First-principles data

compound & symmetry & case & method & remark & result & observed \\
\hline
CsLiZnS2 & I-4m2 & - & DFT-PBEsol & - & G$_{H}$ 22.86 GPa; Hill-averaged Young's modulus 55.96 GPa; c$_{11}$ 77.11 GPa; c$_{12}$ 12.10 GPa; c$_{13}$ 19.41 GPa & - \\
Au1 N4 Sr8 & R$\bar{3}$m & - & DFT (LDA) & - & enthalpy of formation -0.98 eV per atom & - \\
BaBi4O6Br2 & I4/mmm & - & rVV10 & - & enthalpy of formation -1.57 eV per atom & - \\
brookite titanium(IV) oxide & Pbca & -1.5% biaxial strain parallel to (001) & DFT-r2SCAN & - & effective mass of electrons 1.22 m0 & unstrained TiO2 (anatase, I41/amd): electron mass = 1 m_e (approximate) \\
tin(II) oxide & Pmn2$_{1}$ & under biaxial strain of -1.5% in the (100) plane, other dimensions fixed & r2SCAN+D3(BJ) & - & effective mass of electrons 0.33 m0 & - \\
paramontroseite vanadium(IV) oxide & Pnma & -2.4% biaxial strain parallel to (010) & optB88-vdW & - & N(E) within ~0.4 eV of E$_{F}$ 0.527 states/eV per atom; spin polarisation near the Fermi level 85.27 %; max. atomic spin moment m$_{s}$ 1.018 μB & - \\
anticotunnite dimagnesium germanide & - & - & DFT-r2SCAN & - & cell volume per atom 19.8 A^3/atom & - \\
Co3 Fe1 Ni1 & Pmm2 & - & DFT-HSE06 & not the ground state; doubtful: the cells may be in different spin or electronic states, so their differences needn't come from the stated change & total magnetic moment per atom 0.64 μ_B/atom & - \\
Ba1 Ge2 Pd1 Rh1 & F222 & - & PET-OMat-S (machine-learned potential) & doubtful: it relaxed to a cell whose proportions differ from the given one's by over 8% & cell volume per atom 22.5 A^3/atom & - \\
Re1 S4 Se2 W2 & Cm & at 4 gigapascals & r2SCAN+rVV10 & - & N(E) within ~0.2 eV of E$_{F}$ 0.449 states/eV per atom & - \\
In2 Lu2 S5 Se1 & Cm & - & rev-vdW-DF2 & - & cell volume per atom 25.2 A^3/atom & - \\
barium platinate & Cmcm & - & DFT-PBEsol & - & hole conductivity effective mass (directional harmonic mean) 1.512 m0; G$_{H}$ 63.22 GPa; Hill-averaged Young's modulus 167.1 GPa; ν (Hill average) 0.321; speed of sound (longitudinal, polycrystalline) 5.056 km/s & - \\
Ba4 Bi5 Sn2 & P2/m & - & DFT (LDA) & doubtful: it includes the strain energy of another functional's geometry & enthalpy of formation -0.71 eV per atom & - \\
Ge1 Nb1 Si1 Zr1 & Pmmm & -1% biaxial strain parallel to (100) & DFT-r2SCAN & - & N(E) within ~0.2 eV of E$_{F}$ 0.547 states/eV per atom; mean Fermi speed 5.541 10⁵ m/s; strain energy 2.391 meV/atom; mean in-plane normal stress in the tension-positive convention -1.968 GPa & - \\
Cd2 Ga1 In1 Pt4 & P4/mmm & - & PET-MAD-S 1.6 (machine-learned potential) & - & cell volume per atom 16.6 A^3/atom & - \\
S3 Sn1 Zn1 & R$\bar{3}$ & - & r2SCAN+D3(BJ) & - & effective mass of electrons 0.18 m0 & - \\
Mg2MnSe3 & Imm2 & at 4 GPa & MS2 & doubtful & hole conductivity effective mass (directional harmonic mean) 0.531 m0 & - \\
Ni1 Pd1 Rh4 Zr2 & Cmmm & - & DFT-PBEsol & - & N(E) within ~0.2 eV of E$_{F}$ 1.006 states/eV per atom & - \\
Cd5 S7 Sn2 & C2/m & at 2 gigapascals & DFT-r2SCAN & - & cell volume per atom 21.0 A^3/atom & - \\
Ta3MnFe2 & P4/mmm & - & DFT-r2SCAN & - & c$_{33}$ 350.0 GPa; c$_{44}$ 85.83 GPa; ν (Hill average) 0.311; speed of sound (longitudinal, polycrystalline) 5.062 km/s; v$_{t}$ (polycrystal) 2.649 km/s; elastic-constant Debye temperature T$_{D}$ 362.6 K & - \\
B8 baria & - & -3% biaxial strain parallel to (10$\bar{1}$0) & PET-MAD-S 1.6 (machine-learned potential) & - & strain energy 14.10 meV/atom; mean in-plane normal stress in the tension-positive convention -3.790 GPa & - \\
B1 C1 Mg4 & P3m1 & - & DFT-r2SCAN & - & N(E) within ~0.4 eV of E$_{F}$ 0.274 states/eV per atom & - \\
Sc2TiVO6 & R3 & - & DFT-HSE06 & not the ground state; doubtful & effective mass of electrons 2.93 m0 & - \\
C1 Si1 Ti1 V1 & P$\bar{3}$m1 & -2.4% [0001] uniaxial strain & DFT (LDA) & - & N(E) within ~0.2 eV of E$_{F}$ 0.449 states/eV per atom & - \\